Computed values

Q: What does r²SCAN give for tetragonal AgGa2LiSe4 (I-42m) (at the lattice parameters of LiAgGa2S4)?
A: The average distance from each atom to its closest neighbor is 2.358 Å and the mean bond length between the Se site and its 4 nearest neighbours is 2.384 Å.

Task: estimate the Stillinger-Weber (force field) result for rhombohedral CdS3SeZn3 (R3m).
Answer: elastic modulus C44 34.36 GPa, Poisson's ratio νH in the Hill approximation 0.304, longitudinal sound speed in the polycrystalline material 5.352 km/s, vt (polycrystal) 2.839 km/s and θD from elastic constants 337.9 K

Task: estimate the PBEsol result for LiBaSeH (P4/nmm).
Answer: cell volume per atom 22 A^3/atom

Q: What does r²SCAN give for tetragonal Mg5S4Te (I-4m2) (+2.25% (001) biaxial strain, out-of-plane dimension fixed) (remark: without LO-TO splitting)?
A: The highest phonon wavenumber at q = 0 (without LO–TO splitting) is 369 1/cm.